Computed values

[r2SCAN ΔSCF] non-crystalline InGaZnO4, O atom (of a hydroxyl; neighbours Zn at 2.04 Å (which has 4 O), Zn at 2.09 Å (5 O), In at 2.15 Å (6 O); H at 0.987 Å; 0.99 Å from the defect) at interstitial H (charge +1; as a hydroxyl; nearest metals Zn at 2.4 Å, Zn at 2.5 Å, Zn at 2.6 Å, In at 2.7 Å and Zn at 2.9 Å) (remark: a learned potential made the glass; includes a lasting rearrangement of the glass; without the cell's charged background, about 0.2 eV higher per unit of positive charge): core-level O 1s binding-energy shift (relative to its element's mean in the defect-free film) = 1.47 eV